Formula  System  Functional  Remark  Passivation reaction energy (negative if exothermic) exchanging atoms with N2 molecules and O2 molecules (Fermi level at mid-gap of amorphous InGaZnO4) [eV]
O vacancy with 2 N in place of 2 O beside it near the interface of amorphous SiO$_2$ on amorphous InGaZnO$_4$  0.8 Å into the a-InGaZnO$_4$ from interface 1  r2SCAN  one site in one model; a lower structure may be missing; includes a wider rearrangement of the stack; an unsure charge correction; not checked against measurements  7.99